DFT results

Calculations on the (010) surface plane of GaIn3PSb3 (Cm) (6.6 Å thick) with GAM (remark: doubtful: it includes the strain energy of another functional's geometry) yield a surface energy γ of 0.35 J/m^2.
Calculations on a neutral Zn_La center (site 1 of 2) in AlZnLa (Imm2) (24 atoms per supercell) with r2SCAN meta-GGA (remark: doubtful: the average over energy may be far from the value at the Fermi level itself, and can even change the other way) yield a DOS near EF (about ±0.4 eV) of 0.464 states/eV per atom.
Calculations on the (010) surface plane of ZnBeTe2 (Pmc21) (7.1 Å thick) with HSE03 yield an IP of 5.57 eV.
With HSE06 hybrid DFT, we obtain for NiCu3Cs4As4 (P1) a theoretical bandgap of 0.00 eV.
With DFT-LDA, we obtain for a Cs_Ba center (8-fold site) in tribarium silicate (I4/mcm) (substituted fraction x = 1/12) (remark: doubtful: the moment doesn't fit the electron count, so bands are partly filled on this k-mesh) a theoretical largest gap near EF of 3.471 eV and a theoretical energy separation between the highest filled and lowest empty states of 0.000 eV.
With MACE-MPA-0 (machine-learned potential), we obtain for PdAgZn2 (Fm-3m) an average volume per atom of 15.2 Å3/atom.
Calculations on a Pb_B center (site 2 of 5) in magnesium heptaboride (C2/m) (substituted fraction x = 1/56) with HSE06 hybrid DFT yield a ΔE_sub of 7.35 eV.
Calculations on Sn5InAg3Au3Pd3 (R3) with HISS yield an average volume per atom of 20.4 Å3/atom.
With LAK, we obtain for Ni3Pd3FeMn (P4mm) a magnetic moment per atom of 1.29 μB/atom.
Calculations on ZnSn4 (C2/c) with optPBE-vdW yield a DOS near EF (about ±0.4 eV) of 0.478 states/eV per atom.
With r2SCAN meta-GGA, we obtain for an As_Al center in AlTi3C (C2/m) (substituted fraction x = 1/7) a DOS near EF (about ±0.4 eV) of 0.731 states/eV per atom.
Calculations on La2Mn2Rh3B4 (Fmmm) with DFT (PBEsol) yield an average volume per atom of 13.6 Å3/atom.
Calculations on a Rh_Ge center in cristobalite-like germanium(IV) selenide (I-42d) (substituted fraction x = 1/10) with EV93 yield a net spin magnetization integrated over the cell of 0.997 μ_B and a highest spin moment of any atom of 0.417 μ_B.
Calculations on the (110) surface plane of BaGeP2 (I-42d) (5.1 Å thick) with HSE06 hybrid DFT yield a theoretical smallest valence-to-conduction band gap at the same k-point of 2.164 eV.
Calculations on a Cu_Pt center in Pt2CaO4 (P42/mmc) (substituted fraction x = 1/8) with r2SCAN meta-GGA yield a ΔE_sub of 0.04 eV.
Calculations on IrCs2Cl4IBr (I4mm) with MACE-MPA-0 (machine-learned potential) yield a Hill-averaged shear modulus GH of 4.96 GPa, a VRH-averaged elastic modulus E of 12.60 GPa, a highest Γ-point phonon frequency of the simulation cell of 287.8 cm^-1, a formation energy referenced to the I4/mmm phases of Cs2IrCl4Br2 and Cs2IrCl4I2 of 1.879 meV/atom, a Voigt-Reuss-Hill Poisson ratio ν_VRH of 0.271 and a longitudinal acoustic velocity (polycrystalline average) of 1.959 km s⁻¹.
With DFT-LDA, we obtain for a neutral Si_Ti center (site 2 of 4) in Ni3RuTi4Si4 (Pm) (24 atoms per supercell) a DOS near EF (about ±0.4 eV) of 0.646 states/eV per atom.
Calculations on the (101) surface plane of Mn3B2 (P4/mbm) (6.4 Å thick) with AM05 yield a DOS near EF (about ±0.2 eV) of 0.907 states/eV per atom, a spin polarisation of the electronic states near the Fermi level of 17.28 % and a highest spin moment of any atom of 3.071 μ_B.
Calculations on hexagonal GaYO3 (P63cm) with r2SCAN meta-GGA yield an average volume per atom of 12.3 Å3/atom.
With PET-MAD-S 1.6 (machine-learned potential), we obtain for Si substituting for Ga in InGa4Sb5 (I-4) (1 in 12) a ΔE_sub of 1.00 eV.
Calculations on a neutral Ga-on-Al antisite in In2GaAlAs4 (R3m) (32-atom cell, from the pure elements) with MACE-MPA-0 (machine-learned potential) yield a formation enthalpy of 0.25 eV.
With TASK, we obtain for the (110) surface of Mg3AgCu2 (P4/mmm) (6.6 Å film) a workfunction of 3.68 eV.
Calculations on a P_Se center (site 2 of 5) in Hf5S3Se5Te2 (P3m1) (substituted fraction x = 1/15) with r2SCAN+D3(BJ) yield a DOS near EF (about ±0.4 eV) of 0.124 states/eV per atom.
With DFT (PBEsol), we obtain for a neutral H_i center in Al2AsSb (R-3m) (28 atoms per supercell) a DOS near EF (about ±0.4 eV) of 0.331 states/eV per atom.